{"formula": "luzonite Ga3AlAs4", "sg": "P-43m", "case": "interstitial H, an ordered alloy", "xc": "HSE06", "remark": "a lower state may be missing", "transition level above valence band (+1/-1) [eV]": 0.90, "transition level below conduction band (+1/-1) [eV]": 0.77}
{"formula": "rutile SnO2", "sg": "P42/mnm", "case": "Bi on Sn's site, in its lowest form at each charge", "xc": "DD-r2SCAN", "remark": "not checked against measurements", "transition level above valence band (+1/0) [eV]": 3.16, "pressure coefficient of the transition level's height above the valence band (+1/0) [meV/GPa]": 38, "pressure coefficient of the transition level's depth below the conduction band (+1/0) [meV/GPa]": 15}
{"formula": "ZrO2", "sg": "Pca21", "case": "interstitial Fe", "xc": "DD-RSH-CAM", "remark": "a lower state may be missing; less sure for a partly filled d or f shell; this method missed its lab check", "transition level above valence band (+4/+3) [eV]": 0.46, "transition level below conduction band (+4/+3) [eV]": 6.02, "transition level above valence band (+3/+2) [eV]": 3.26, "transition level below conduction band (+3/+2) [eV]": 3.22, "transition level above valence band (+2/+1) [eV]": 4.55, "transition level below conduction band (+2/+1) [eV]": 1.93}
{"formula": "MgZnSe2", "sg": "P-4m2", "case": "As on Mg's site, an ordered alloy", "xc": "r2SCAN+rVV10 with HSE06 band edges", "remark": "the host's gap may be too narrow", "transition level above valence band (+2/+1) [eV]": 0.36, "transition level below conduction band (+2/+1) [eV]": 2.58, "transition level above valence band (+1/0) [eV]": 1.95, "transition level below conduction band (+1/0) [eV]": 0.99, "transition level above valence band (0/-1) [eV]": 2.48, "transition level below conduction band (0/-1) [eV]": 0.46}
{"formula": "rhombohedral perovskite LaAlO3", "case": "Ti atom occupying a La lattice site (Ti_La)", "xc": "r2SCAN with HSE06 band edges", "remark": "less sure for a partly filled d or f shell; r2SCAN misplaces the host's 4f levels; the host's gap may be too narrow; this method missed its lab check", "transition level above valence band (+1/0) [eV]": 2.70, "transition level below conduction band (+1/0) [eV]": 2.62, "transition level above valence band (0/-1) [eV]": 3.98, "transition level below conduction band (0/-1) [eV]": 1.34}
{"formula": "ordered Hf0.5Zr0.5O2", "sg": "Cmmm", "case": "Pd interstitial (Pd_i)", "xc": "DD-RSH-CAM", "remark": "a lower state may be missing; less sure for a partly filled d or f shell; this method missed its lab check", "transition level above valence band (+4/+3) [eV]": 1.86, "transition level below conduction band (+4/+3) [eV]": 4.66, "transition level above valence band (+3/+2) [eV]": 2.34, "transition level below conduction band (+3/+2) [eV]": 4.18, "transition level above valence band (+2/+1) [eV]": 3.22, "transition level below conduction band (+2/+1) [eV]": 3.30}
{"formula": "rhombohedral BaTiO3", "sg": "R3m", "case": "vanadium atom occupying a Ti lattice site", "xc": "DD-RSH-CAM", "remark": "less sure for a partly filled d or f shell; the carriers may be the host's own; a charge may not be stable; this method missed its lab check", "transition level above valence band (-1/-3) [eV]": 3.75, "transition level below conduction band (-1/-3) [eV]": 1.44}
{"formula": "Ga1 N1", "case": "N monovacancy paired with an O atom occupying a N lattice site (V_N–O_N), total spin moment of 1 μB in the +1 charge state and 0 μB in the 0 charge state", "xc": "r2SCAN", "remark": "this method missed its lab check", "transition level above valence band (+1/0) [eV]": 1.97, "transition level below conduction band (+1/0) [eV]": 0.39}